HSE06 ΔSCF on r²SCAN+rVV10 geometries predicts that a surface O atom (bonded to 2 Zr, and to Zr of the adsorbate; 0.3 Å below the adsorbate-free surface's top heavy atom; one of 2 alike) beside the adsorbed product of the step O-H* + (O)2Zr(C5H5)(NMe2)* → (O)3Zr(C5H5)* + HNMe2 (earlier: ZrCp(NMe2)3 binds at O-H and loses NMe2 as HNMe2, then the grafted group loses NMe2 as HNMe2 to another O-H) on hydroxylated m-ZrO2(-111) slab with 4.5 bridge-bonded OH per nm² of surface (coverage 0.75 per nm²) (remark: its lab check passed, but had no case like this; the product may have lower forms) has an O 1s binding energy (referenced to the vacuum level of the adsorbate-free surface, calibrated to one measured line) of 534.82 eV and a XPS chemical shift of O 1s from the substrate component of 0.19 eV. r²SCAN ΔSCF on r²SCAN+rVV10 geometries predicts that a surface O atom (bonded to Al, and to Hf of the adsorbate; level with the adsorbate-free surface's top heavy atom) beside reacted Hf(NEt2)4 (turned into C16H41HfN4 (with H from the slab, on O)) on amorphous Al2O3 with 7.2 OH per nm² (coverage 0.45 per nm²) (remark: its lab check passed, but had no case like this; one small patch, and a learned potential made the glass; the surface is metastable, as it has a lower form; other products may be lower) has an O 1s binding energy (referenced to the vacuum level of the adsorbate-free surface, calibrated to one measured line) of 534.57 eV, a XPS chemical shift of O 1s from the substrate component of -1.46 eV, an initial-state term of ΔEB(O 1s) relative to the substrate line of -1.04 eV and a screening component of the substrate-referenced oxygen 1s binding-energy shift of -0.42 eV. HSE06 ΔSCF on r²SCAN+rVV10 geometries gives an O atom (in C3H7O2V; bonded to C and V; accepting an H bond from O) of the adsorbed product of the step O-VO(OiPr)2* + H → O-VO(OiPr)* + iPrOH (earlier: VO(OiPr)3 binds at O-H and loses OiPr as iPrOH) on OH-terminated α-cristobalite SiO2(101) bearing 4.9 single Si–OH groups per square nanometer (coverage 0.61 per nm²) (remark: its lab check passed, but had no case like this; the product may have lower forms) an O 1s binding energy (referenced to the vacuum level of the adsorbate-free surface, calibrated to one measured line) of 536.44 eV and a XPS chemical shift of O 1s from the substrate component of -1.51 eV. PBEsol ΔSCF on r²SCAN+rVV10 geometries gives an O atom (bonded to C and Al, and to Ti of the surface) of intact adsorbed AlMe2(OiPr) on bare anatase-phase TiO2 (101) substrate (coverage 0.86 per nm²) (remark: its lab check passed, but had no case like this) an O 1s binding energy (referenced to the vacuum level of the adsorbate-free surface, calibrated to one measured line) of 536.86 eV and a XPS chemical shift of O 1s from the substrate component of 1.19 eV. PBEsol ΔSCF on r²SCAN+rVV10 geometries gives a surface O atom (bonded to 2 Hf, and to Si of the adsorbate; level with the adsorbate-free surface's top heavy atom) beside intact adsorbed SiH3(NiPr2) on clean monoclinic HfO2(-111) surface (coverage 0.76 per nm²) (remark: its lab check passed, but had no case like this; at best metastable, as a reacted form is lower) an O 1s binding energy (referenced to the vacuum level of the adsorbate-free surface, calibrated to one measured line) of 535.36 eV and a XPS chemical shift of O 1s from the substrate component of -0.29 eV. HSE06 ΔSCF on r²SCAN+rVV10 geometries gives a surface O atom (bonded to 3 Zn, and to Al of the adsorbate; 0.1 Å above the adsorbate-free surface's top heavy atom; one of 2 alike) beside the adsorbed product of the step AlMe3 → AlMe2* + Me* on unfunctionalized (10-10) face of ZnO in the wurtzite structure (coverage 0.75 per nm²) (remark: its lab check passed, but had no case like this; the product may have lower forms) an O 1s binding energy (referenced to the vacuum level of the adsorbate-free surface, calibrated to one measured line) of 535.34 eV and a XPS chemical shift of O 1s from the substrate component of -0.03 eV. r²SCAN ΔSCF on r²SCAN+rVV10 geometries predicts that a surface O atom (bonded to 3 La, and to Si of the adsorbate; 0.2 Å below the adsorbate-free surface's top heavy atom) beside the adsorbed product of the step O-H* + Si2Cl6 → O-Si(SiCl3)Cl2* + HCl (SiCl3 = trichlorosilyl) on hydroxylated hexagonal La2O3(0001), with 10.0 OH per nm² (coverage 0.83 per nm²) (remark: its lab check passed, but had no case like this; one of several forms of this termination; the surface is metastable, as it has a lower form; the product may have lower forms; a little less sure, as it converged slowly) has an O 1s binding energy (referenced to the vacuum level of the adsorbate-free surface, calibrated to one measured line) of 533.97 eV.